Crystal  Space group  Theory  K_0 [GPa]
Pb2CdSeTe2  C2/m  PBEsol  42